[r²SCAN+rVV10] Ba₈Bi₄O₃ (20-1) surface in C2: surface energy per unit area = 0.57 J/m²
[Boltzmann equation in r²SCAN] delafossite LuAgO₂ in R-3m: wave-like tunneling fraction of the lattice thermal conductivity at 300 K from the Boltzmann transport equation with r2SCAN = 0.80 %, κph anisotropy ratio (max/min, 300 K, r2SCAN-BTE) = 1.25, lattice thermal conductivity along the least conductive direction at 300 K (BTE, r2SCAN) = 11.99 W m-1 K-1, mean relative spectral width of the phonon modes at 300 K from Boltzmann transport theory at the r²SCAN level = 2.30 %, average κL at 300 K (BTE, r2SCAN) = 12.98 W m-1 K-1, r²SCAN κl,avg at T = 300 K and grain size d = 50 nm = 6.3 W m-1 K-1
[r²SCAN+U] V7O13 in P-1: shear elastic modulus = 94 GPa, modulus of elasticity = 245 GPa
[r2SCAN meta-GGA] HgIn₄Te₃ in P2/c: heat of formation = -0.30 eV per atom
[HSE06 hybrid DFT] BaCu2SiS4 in I222: calculated Eg^dir = 2.07 eV
[r²SCAN with the gap of HSE06, with independent particles] ordered Mg₀.₅Hg₀.₅O in R-3m: largest principal refractive index in the long-wavelength limit = 2.45, effective single-oscillator energy = 6.5 eV
[r2SCAN meta-GGA] Ca₄Cu in C2/m: minimum over directions of the r2SCAN phonon-limited resistivity ρ at 300 K = 19.16 uOhm cm
[r²SCAN, with independent particles] PdSc2O4 in I4/mmm: extinction coefficient κ of the film at a wavelength of 193 nm = 1.43, real part of the film's complex refractive index at 193 nm = 2.32, layer thickness d (OD = 3, λ = 193 nm) = 73 nm
[HSE06 hybrid DFT] inverse perovskite Sr₃GeO in Pnma: calculated Eg^dir = 0.78 eV
[r2SCAN meta-GGA] NaY₂RuO₆ in P2₁/c: heat of formation = -2.65 eV per atom
[r2SCAN meta-GGA] Hf3GaC2 in P63/mmc: ρ_calc = 11.61 g cm⁻³, energy relative to the most stable decomposition products = -8 meV/atom, cohesive energy Ec = 7.19 eV per atom, DOS at the Fermi level = 0.20 per eV per atom
[r2SCAN meta-GGA] BaCu2Ga in P63/mmc: V/N = 22.5 A^3/atom
[Meep, on r²SCAN+rVV10 with the gap of HSE06] LiCl in P63mc: efficiency of one zone of a flat lens at a wavelength of 365 nm = 23.1 %
[DFT (PBEsol)] L21 MgNi₂Sb (110) surface, spin polarization neglected: surface energy per unit area = 0.94 J/m²
[Boltzmann equation in the hybrid HSE06+D3] GeAs2 in Pbam, temperature: 300 (remark: relaxed again to a volume 8% smaller than its try's): average lattice thermal conductivity at 300 K from the Boltzmann transport equation (HSE06) = 9.39 W m-1 K-1, min. principal κL (300 K, BTE, HSE06) = 1.68 W m-1 K-1, ratio of κL along the most conductive direction to that along the least conductive at 300 K (Boltzmann transport, HSE06) = 13.84, HSE06-BTE average phonon linewidth normalized by frequency at 300 K = 0.40 %, relative weight of the Wigner coherence term in κ_lat at 300 K (BTE with the HSE06 hybrid functional) = 1.00 %
[r²SCAN+rVV10] AgMgGaTe3 in C2221, (011) surface: IP = 5.62 eV
[r2SCAN meta-GGA] Mn₄Fe₂Ga₃ in I4/mmm: ρ_calc = 7.36 g cm⁻³, cohesive energy Ec = 3.53 eV per atom, DOS at the Fermi level = 0.518 per eV per atom
[HSE06 hybrid DFT] Nd₃BiO₆ in Ia-3 (remark: 4f levels left out): calculated energy gap = 3.52 eV
[strained cells' stresses (r²SCAN+rVV10)] CdIn₂SnP₄ in I-42m, temperature: 300, bands: hse06, carriers: holes, doping: 19: AMSET input longitudinal modulus = 113 GPa
[r2SCAN meta-GGA] LiTi₃N₄ in Cmmm: heat of formation = -1.72 eV per atom
[r2SCAN meta-GGA] α-BaHf(PO₄)₂ (201) surface: surface energy per unit area = 0.84 J/m²
[r2SCAN meta-GGA] inverse spinel nickel gallium oxide in Imma: K0 = 213 GPa
[r2SCAN meta-GGA] Cu2CdSiSe3S in Cm: heat of formation = -0.51 eV per atom
[r²SCAN+DMFT at 600 K with no U on the anions] NiAs₂O₆ in P-31m: E(α = 5 μm⁻¹) in DMFT (insulator) = 4.1 eV, DMFT solar absorptance of an insulating film 200 nm thick = 1 %, α_DMFT(λ = 633 nm) = 0.0 per μm, DMFT-calculated reflectivity R at λ = 633 nm = 12 %, Eg from paramagnetic DMFT optics = 3.0 eV